Simulation summary

[vdW-DF-cx] KRb2AgCr2O8 (P-3m1, trigonal): heat of formation = -1.99 eV/atom
[PET-OMat-S+D3(BJ) (machine-learned potential)] K4PbI6 (potassium lead iodide) (Pbam, orthorhombic): heat of formation = -1.51 eV/atom
[GGA-PBE] Nb4C2PS (P-6m2): heat of formation = -0.85 eV/atom
[r2SCAN+rVV10] Hf2SSeTe2 (Cm), sheet, 1 layer (remark: doubtful: it includes the strain energy of another functional's geometry): heat of formation = -1.25 eV/atom
[GGA-PBE] ordered Cs2Sb1.5As1.5 (Cm, monoclinic): heat of formation = -0.42 eV/atom
[r²SCAN] SnPb2SiCGe3 (Amm2, orthorhombic) (remark: doubtful: it includes the strain energy of another functional's geometry): heat of formation = 0.47 eV/atom
[r²SCAN] SnGe (P-3m1): heat of formation = 0.15 eV/atom
[GGA-PBE] PtCu2 (C2/m): heat of formation = -0.13 eV/atom
[LDA] Mo3ReS8 (molybdenum rhenium sulfide) (Pmm2, orthorhombic) (remark: doubtful: it includes the strain energy of another functional's geometry): heat of formation = -0.94 eV/atom
[GGA-PBE] intermetallic LaY (R3m, rhombohedral): heat of formation = 0.00 eV/atom
[GGA-PBEsol] ordered Al0.25In0.75As0.25Sb0.75 (R3m, rhombohedral): heat of formation = -0.10 eV/atom
[PBE+D3(BJ)] rhombohedral tungsten disulphide, two-dimensional crystal, layer count 1: heat of formation = -0.85 eV/atom
[PET-OMAD-S (machine-learned potential)] AgMgZn (Cmcm): heat of formation = -0.01 eV/atom
[r²SCAN] 1T-titanium diselenide, two-dimensional crystal, layer count 1 (remark: doubtful: it includes the strain energy of another functional's geometry): heat of formation = -1.27 eV/atom
[RPBE+D3] intermetallic SrIn2 (P6_3/mmc, hexagonal) (remark: doubtful: it includes the strain energy of another functional's geometry): heat of formation = -0.52 eV/atom
[GGA-PBE] SnSi5GeC5 (Pm, monoclinic) (remark: doubtful: it includes the strain energy of another functional's geometry): heat of formation = 0.23 eV/atom
[vdW-DF-cx] Ti2VCN2 (P-3m1) (remark: doubtful: it includes the strain energy of another functional's geometry): heat of formation = -1.57 eV/atom
[PET-OMat-S (machine-learned potential)] TiNiSi (titanium nickel silicide) (F-43m, cubic): heat of formation = -0.75 eV/atom
[PBE+D3(BJ)] Cd3Se2Te (P6_3mc, hexagonal) (remark: doubtful: it includes the strain energy of another functional's geometry): heat of formation = -0.46 eV/atom
[PET-OMAD-S (machine-learned potential)] GaVC2 (gallium vanadium carbide) (P6_3mc, hexagonal): heat of formation = 0.39 eV/atom
[GGA-PBEsol] ordered W0.5Mo0.5Te2 (Cm, monoclinic) (remark: doubtful: it includes the strain energy of another functional's geometry): heat of formation = -0.14 eV/atom
[MACE-MPA-0 (machine-learned potential)] dimanganese antimonide (P4/nmm, tetragonal) (remark: not the ground state): heat of formation = 0.04 eV/atom; vs measured: formation enthalpy = -0.113 eV/atom (298 K)
[GGA-PBEsol] Mg5Zn3S6SeTe (Cm): heat of formation = -1.07 eV/atom
[GGA-PBE] molybdenum phosphide (P-6m2, hexagonal): heat of formation = -0.69 eV/atom